1. Pd₂AsTe [P2₁/c], Sn(As) center, 1 in 8: BEEF-vdW (remark: doubtful: it includes the strain energy of another functional's geometry) substitution energy -0.4 eV
2. LaPd₅P [P4/mmm], As(P) center, 1 in 4: hybrid DFT (HSE06) substitution energy 0.2 eV
3. IrNi [R-3m], Pt substituting for Ni, 1 in 16: DFT (r2SCAN) substitution energy 0.1 eV
4. TaW₃N₄ [Pmm2], Mo(W) center (site 2 of 3), 1 in 12: r2SCAN+D3(BJ)+SOC (remark: doubtful: it includes the strain energy of another functional's geometry) substitution energy -0.6 eV
5. 2H-WSe₂, Ir(W) center, 1 in 8: r2SCAN+rVV10 substitution energy 3.0 eV
6. rhombohedral Sb [R3̄m], Au(Sb) center, 1 in 32: BEEF-vdW (remark: doubtful: it includes the strain energy of another functional's geometry) substitution energy 0.7 eV
7. Ti₃AuH₃ [Pm3̄n], W(Ti) center, 1 in 12: DFT (r2SCAN) substitution energy 1.8 eV
8. Nb3WSi2C6 [P3m1], Ta substituting for Nb (site 1 of 3), 1 in 9: DFT-LDA (remark: doubtful: it includes the strain energy of another functional's geometry) substitution energy -0.2 eV
9. Ba2V3O9 [P21], W substituting for V (site 2 of 3), 1 in 6: r2SCAN+D3(BJ)-ATM substitution energy 1.2 eV
10. HgIn₄P₄S [R3m], Sb(S) center, 1 in 4: DFT (PBEsol) substitution energy 1.7 eV
11. ZrNbO4F [P2221], N substituting for O (next to 1 Nb), 1 in 16: hybrid DFT (HSE06) (remark: doubtful: it includes the strain energy of another functional's geometry) substitution energy 5.4 eV
12. HfPdZn₄ [P6/mmm], Li(Zn) center, 1 in 24: DFT (PBEsol) substitution energy 0.2 eV
13. In₆P₂As₃Sb [P1], Se(P) center (site 1 of 2), 1 in 4: DFT (PBEsol) (remark: doubtful) substitution energy -0.3 eV
14. Ti₅Al₁₁ [P4mm], Zn(Al) center (site 7 of 7), 1 in 22: DFT (r2SCAN) substitution energy 0.4 eV
15. VTaO₄ [I4̄m2], Cd(V) center, 1 in 5: TM (remark: doubtful: it includes the strain energy of another functional's geometry) substitution energy 2.7 eV
16. Ti₂WMoSe₈ [Imm2], Cd(Ti) center, 1 in 4: MACE-MPA-0 (machine-learned potential) (remark: doubtful: it includes the strain energy of another functional's geometry) substitution energy 3.6 eV
17. TaTe4 [Cccm], Cr substituting for Ta, 1 in 8: DFT (PBEsol) substitution energy 1.4 eV
18. Mg₂Pb₅S₅Se₂ [Cm], Te(S) center (site 5 of 5), 1 in 15: r2SCAN+rVV10 substitution energy 1.0 eV
19. Ta₅Si₃ [Fmmm], Bi(Si) center (9-fold site), 1 in 12: DFT (PBEsol) substitution energy 5.0 eV
20. TaV₂Ge₆ [C222], Zr(V) center, 1 in 8: DFT (r2SCAN) substitution energy -1.0 eV
21. InAl₇As₇Sb [Cm], Sn(As) center (site 1 of 7), 1 in 21: PBEsol+D3(BJ) (remark: doubtful: it includes the strain energy of another functional's geometry) substitution energy 2.1 eV
22. InGa₅N₅Sb [P3m1], C(N) center (site 3 of 5), 1 in 15: SOGGA (remark: doubtful: it includes the strain energy of another functional's geometry) substitution energy 2.9 eV
23. Mg₂Cu₃Ge [P6₃/mmc], Li(Mg) center, 1 in 12: DFT (PBEsol) substitution energy 0.0 eV
24. α-NiMoO4 [C2/m], Sb substituting for Ni (site 2 of 2), 1 in 4: DFT (r2SCAN) (remark: doubtful) substitution energy 2.5 eV